crystal & space group & case & theory & remark & result \\
\hline
AlN (aluminum nitride) & - & vacancy–boron complex (VN–BAl), total magnetic moment 0 μB for q = +3 and 1 μB for q = +2 & HISS & such values missed their lab check & E_rel (q = +3, from the q = +2 geometry) 1.41 eV; Huang–Rhys factor for lattice relaxation after the charge-state change +2 → +3, evaluated in charge state +3 36; effective harmonic phonon energy of the q = +3 potential energy curve in the +3/+2 configuration coordinate diagram 35 meV; E_rel (q = +2, from the q = +3 geometry) 1.39 eV; Huang–Rhys factor for lattice relaxation after the charge-state change +3 → +2, evaluated in charge state +2 34; effective harmonic phonon energy of the q = +2 potential energy curve in the +3/+2 configuration coordinate diagram 37 meV \\
HfZrO₄ (HZO) & Pc, monoclinic & hydrogen–tungsten complex (Hᵢ–W(Hf)), total magnetic moment 0 μB for q = +3 and 1 μB for q = +2 & DD-r²SCAN & the pair isn't bound at some charges; such values missed their lab check & E_rel (q = +3, from the q = +2 geometry) 1.02 eV; Huang–Rhys factor for lattice relaxation after the charge-state change +2 → +3, evaluated in charge state +3 22; effective harmonic phonon energy of the q = +3 potential energy curve in the +3/+2 configuration coordinate diagram 40 meV; E_rel (q = +2, from the q = +3 geometry) 1.03 eV; Huang–Rhys factor for lattice relaxation after the charge-state change +3 → +2, evaluated in charge state +2 23; effective harmonic phonon energy of the q = +2 potential energy curve in the +3/+2 configuration coordinate diagram 39 meV \\
InGaZnO₄ (IGZO) & P2/m, monoclinic & vacancy–nitrogen complex (VZn–NO), no cation disorder, O site with first shell of 2 Ga + 2 Zn at mean distance 1.99 Å, net spin moment 2 μB in charge state +1 and 1 μB in charge state 0 & r²SCAN & one charge is never the lowest (negative U); from an extrapolated curve; such values missed their lab check & E_rel (q = 0, from the q = +1 geometry) 1.24 eV; Huang–Rhys factor for lattice relaxation after the charge-state change +1 → 0, evaluated in charge state 0 36 \\
alpha-quartz silica & - & hydrogen–vacancy complex (Hᵢ–V(Si)), total magnetic moment 2 μB for q = +1 and 1 μB for q = 0 & HSE & from an extrapolated curve; such values missed their lab check & E_rel (q = +1, from the q = 0 geometry) 2.58 eV \\
Si (silicon) & - & lithium–platinum complex (Liᵢ–Pt(Si)), total magnetic moment 0 μB for q = +1 and 1 μB for q = 0 & r²SCAN & the spin is unsure; such values missed their lab check & E_rel (q = +1, from the q = 0 geometry) 0.08 eV; Huang–Rhys factor for lattice relaxation after the charge-state change 0 → +1, evaluated in charge state +1 4.1; effective harmonic phonon energy of the q = +1 potential energy curve in the +1/0 configuration coordinate diagram 19 meV; E_rel (q = 0, from the q = +1 geometry) 0.08 eV; Huang–Rhys factor for lattice relaxation after the charge-state change +1 → 0, evaluated in charge state 0 4.1; effective harmonic phonon energy of the q = 0 potential energy curve in the +1/0 configuration coordinate diagram 19 meV \\
sinoite (disilicon dinitride oxide) & - & antimony incorporated on the silicon sublattice (SbSi), total magnetic moment 0 μB for q = -1 and 1 μB for q = -2 & HISS & one charge is never the lowest (negative U); the same atoms are lower as another defect; such values missed their lab check & E_rel (q = -1, from the q = -2 geometry) 1.84 eV; Huang–Rhys factor for lattice relaxation after the charge-state change -2 → -1, evaluated in charge state -1 59; effective harmonic phonon energy of the q = -1 potential energy curve in the -1/-2 configuration coordinate diagram 28 meV; E_rel (q = -2, from the q = -1 geometry) 1.56 eV; Huang–Rhys factor for lattice relaxation after the charge-state change -1 → -2, evaluated in charge state -2 36; effective harmonic phonon energy of the q = -2 potential energy curve in the -1/-2 configuration coordinate diagram 38 meV \\
C (carbon) & Fd3̄m, cubic & substitutional cobalt dopant (CoC), total magnetic moment 0 μB for q = +1 and 1 μB for q = 0 & HSE & such values missed their lab check & E_rel (q = +1, from the q = 0 geometry) 0.27 eV; Huang–Rhys factor for lattice relaxation after the charge-state change 0 → +1, evaluated in charge state +1 5.6; effective harmonic phonon energy of the q = +1 potential energy curve in the +1/0 configuration coordinate diagram 48 meV; E_rel (q = 0, from the q = +1 geometry) 0.25 eV; Huang–Rhys factor for lattice relaxation after the charge-state change +1 → 0, evaluated in charge state 0 5.2; effective harmonic phonon energy of the q = 0 potential energy curve in the +1/0 configuration coordinate diagram 49 meV \\
α-alumina & R3̄c, rhombohedral & hydrogen–zinc complex (Hᵢ–Zn(Al)), total magnetization (μB): 0 for q = 0, 1 for q = -1, metastable minimum for q = -1 & HISS & one charge is never the lowest (negative U); from an extrapolated curve; such values missed their lab check & E_rel (q = -1, from the q = 0 geometry) 4.82 eV \\
hafnon (hafnium silicate) & - & cobalt incorporated on the hafnium sublattice (CoHf), total magnetic moment 4 μB for q = -1 and 3 μB for q = -2 & DD-r²SCAN & such values missed their lab check & E_rel (q = -1, from the q = -2 geometry) 1.05 eV; Huang–Rhys factor for lattice relaxation after the charge-state change -2 → -1, evaluated in charge state -1 23; effective harmonic phonon energy of the q = -1 potential energy curve in the -1/-2 configuration coordinate diagram 38 meV; E_rel (q = -2, from the q = -1 geometry) 1.07 eV; Huang–Rhys factor for lattice relaxation after the charge-state change -1 → -2, evaluated in charge state -2 26; effective harmonic phonon energy of the q = -2 potential energy curve in the -1/-2 configuration coordinate diagram 33 meV \\
m-hafnium oxide & - & oxygen–hydrogen complex (Oᵢ–Hᵢ), total magnetic moment 1 μB for q = 0 and 0 μB for q = -1 & HISS & one charge is never the lowest (negative U); such values missed their lab check & E_rel (q = 0, from the q = -1 geometry) 1.63 eV; Huang–Rhys factor for lattice relaxation after the charge-state change -1 → 0, evaluated in charge state 0 47; effective harmonic phonon energy of the q = 0 potential energy curve in the 0/-1 configuration coordinate diagram 31 meV; E_rel (q = -1, from the q = 0 geometry) 1.85 eV; Huang–Rhys factor for lattice relaxation after the charge-state change 0 → -1, evaluated in charge state -1 53; effective harmonic phonon energy of the q = -1 potential energy curve in the 0/-1 configuration coordinate diagram 32 meV \\
rutile titanium dioxide & P4₂/mnm, tetragonal & magnesium incorporated on the titanium sublattice (MgTi), total magnetization (μB): 0 for q = 0, 1 for q = -1, metastable minimum for q = -1 & HSE & the same atoms are lower as another defect; one charge is never the lowest (negative U); depends on the cell's size; such values missed their lab check & E_rel (q = 0, from the q = -1 geometry) 0.95 eV; Huang–Rhys factor for lattice relaxation after the charge-state change -1 → 0, evaluated in charge state 0 17; effective harmonic phonon energy of the q = 0 potential energy curve in the 0/-1 configuration coordinate diagram 47 meV; effective harmonic phonon energy of the q = -1 potential energy curve in the 0/-1 configuration coordinate diagram 43 meV \\
monoclinic ZrO2 & P21/c & C on O's site, on the O site with 3 Zr neighbours at a mean 2.09 Å, net spin 1 μB at charge +5 and 0 μB at charge +4, in a metastable form at charge +5 & r²SCAN & it has rearranged away from the named sites; one charge is never the lowest (negative U); from an extrapolated curve; such values missed their lab check & E_rel (q = +5, from the q = +4 geometry) 1.87 eV; Huang–Rhys factor for lattice relaxation after the charge-state change +4 → +5, evaluated in charge state +5 23 \\
beta-silicon nitride & - & titanium–carbon complex (TiSi–CSi), total magnetization (μB): 0 for q = 0, 1 for q = -1, metastable minimum for q = -1 & HISS & such values missed their lab check & E_rel (q = 0, from the q = -1 geometry) 0.85 eV; Huang–Rhys factor for lattice relaxation after the charge-state change -1 → 0, evaluated in charge state 0 11; effective harmonic phonon energy of the q = 0 potential energy curve in the 0/-1 configuration coordinate diagram 70 meV; E_rel (q = -1, from the q = 0 geometry) 0.85 eV; Huang–Rhys factor for lattice relaxation after the charge-state change 0 → -1, evaluated in charge state -1 11; effective harmonic phonon energy of the q = -1 potential energy curve in the 0/-1 configuration coordinate diagram 67 meV \\
c-indium oxide & - & fluorine at an interstitial site (Fᵢ), total magnetic moment 1 μB for q = 0 and 0 μB for q = -1 & DD-r²SCAN & such values missed their lab check & E_rel (q = -1, from the q = 0 geometry) 1.75 eV \\